At the GGA-PBEsol level, LiNa<sub>2</sub>PSe<sub>4</sub> in I-4, no. 82 shows an energy of formation of -0.74 eV/atom.

According to HSE, Sc3Rh2 in P-3m1 (remark: doubtful: it includes the strain energy of another functional's geometry) has an energy of formation of -0.94 eV/atom.

At the GGA-PBEsol level, Pt<sub>3</sub>Cr in P6<sub>3</sub>/mmc, no. 194 shows an energy of formation of -0.21 eV/atom.

According to HSE, In8Bi4SeS3 in C222 has an energy of formation of -0.22 eV/atom.

At the N12 level, CuRu<sub>4</sub>Nb<sub>3</sub> in I4/mmm, no. 139 (remark: doubtful: it includes the strain energy of another functional's geometry) shows an energy of formation of -0.22 eV/atom.

According to MACE-MPA-0 (machine-learned potential), CuKH<sub>2</sub> in I-42d, no. 122 has an energy of formation of -0.15 eV/atom.

According to GGA-PBEsol, Ag<sub>3</sub>Pt<sub>2</sub>Sc<sub>3</sub> in P-62m, no. 189 has an energy of formation of -0.71 eV/atom.

According to PET-OMat-S (machine-learned potential), NbTa<sub>2</sub>CN<sub>2</sub> in P3m1, no. 156 has an energy of formation of -0.92 eV/atom.

According to revTPSS, Ni<sub>2</sub>PdCoSi<sub>4</sub> in Pm, no. 6 (remark: doubtful: it includes the strain energy of another functional's geometry) has an energy of formation of -0.58 eV/atom.

At the SevenNet-0 (machine-learned potential) level, Fe8Co in I4/mmm shows an energy of formation of -0.03 eV/atom.

According to r²SCAN, Cs2CaCd2S4 in C2/m has an energy of formation of -1.42 eV/atom.

At the HSE level, Ti<sub>4</sub>EuBa<sub>3</sub>O<sub>10</sub> in I4/mmm, no. 139 (remark: doubtful: it includes the strain energy of another functional's geometry) shows an energy of formation of -2.95 eV/atom.

At the r²SCAN level, AgTeCl<sub>5</sub>F in I4mm, no. 107 shows an energy of formation of -0.78 eV/atom.

According to PET-OMat-S (machine-learned potential), Nb5Te in Cmmm has an energy of formation of -0.04 eV/atom.

At the TM level, Mo3Zn2N in P4132 (remark: doubtful: it includes the strain energy of another functional's geometry) shows an energy of formation of -0.23 eV/atom.

According to vdW-DF3-opt2, Bi<sub>2</sub>Mg in C2/m, no. 12 (remark: doubtful: it includes the strain energy of another functional's geometry) has an energy of formation of -0.06 eV/atom.

At the PBEsol+D3(BJ) level, Cs<sub>3</sub>Cl<sub>2</sub>Br in P-3m1, no. 164 shows an energy of formation of -2.31 eV/atom.

According to HSE, AuZr<sub>3</sub> in P4/mmm, no. 123 (remark: doubtful: it includes the strain energy of another functional's geometry) has an energy of formation of -0.30 eV/atom.

According to r²SCAN, Sc2Co4MgZn in Amm2 (remark: doubtful: the cells may be in different spin or electronic states, so their differences needn't come from the stated change) has an energy of formation of 0.00 eV/atom.

Experiment gives Al2BaO4 (P63) a formation enthalpy of -2327.6 kJ/mol (298 K). According to optPBE-vdW, high-temperature hexagonal Al<sub>2</sub>BaO<sub>4</sub> has an energy of formation of -3.32 eV/atom.

According to r²SCAN, AlZn<sub>2</sub>Pt<sub>4</sub>La in R-3m, no. 166 has an energy of formation of -0.90 eV/atom.

At the r²SCAN level, In<sub>4</sub>AgCu<sub>3</sub>Zr<sub>4</sub>Mg<sub>4</sub> in P-43m, no. 215 shows an energy of formation of -0.15 eV/atom.

At the PET-OMat-S (machine-learned potential) level, Ir<sub>6</sub>Sc<sub>2</sub>B in Fm-3m, no. 225 shows an energy of formation of -0.75 eV/atom.

At the LDA level, ordered Hg<sub>0.25</sub>Zn<sub>0.75</sub>Se in Cm, no. 8 (remark: doubtful: it includes the strain energy of another functional's geometry) shows an energy of formation of -0.54 eV/atom.

At the PET-OMAD-S (machine-learned potential) level, BiAu<sub>2</sub>BaSb in P4/nmm, no. 129 shows an energy of formation of -0.58 eV/atom.

At the SOGGA11 level, BiSc<sub>2</sub>Y<sub>2</sub>Te<sub>3</sub> in Cmmm, no. 65 shows an energy of formation of -1.45 eV/atom.

At the LDA level, InCu<sub>3</sub>Au in Imma, no. 74 (remark: doubtful: it includes the strain energy of another functional's geometry) shows an energy of formation of 0.01 eV/atom.

At the r2SCAN+SOC level, Sc<sub>6</sub>AsP<sub>2</sub>Sb<sub>3</sub> in C2/m, no. 12 shows an energy of formation of -1.38 eV/atom.

At the r²SCAN level, Al<sub>3</sub>PtY<sub>3</sub>Si<sub>2</sub> in P-62m, no. 189 shows an energy of formation of -0.96 eV/atom.

At the GGA-PBEsol level, Y3RhIn2Al3 in P-62m shows an energy of formation of -0.68 eV/atom.

According to N12, NiAu2Sn4 in C2/m (remark: doubtful: it includes the strain energy of another functional's geometry) has an energy of formation of -0.20 eV/atom.

At the PET-OMAD-S+D3(BJ) (machine-learned potential) level, ordered BiSe<sub>1.75</sub>S<sub>0.25</sub> in Cm, no. 8 shows an energy of formation of -0.33 eV/atom.